Calculated properties

Y2PtZn in P4/mmm, No. 123
functional: rMS-RPBEl
near-Fermi-level density of states (DOS, window half-width ≈ 0.2 eV): 0.526 states/eV per atom
average vF: 5.429 10⁵ m/s

AlB2-type ScB2 in P6/mmm, -0.8% biaxial strain in the (0001) plane
functional: LDA
near-Fermi-level density of states (DOS, window half-width ≈ 0.2 eV): 0.308 states/eV per atom
average vF: 6.081 10⁵ m/s
strain energy: 2.135 meV atom⁻¹
mean in-plane normal stress in the tension-positive convention: -4.601 GPa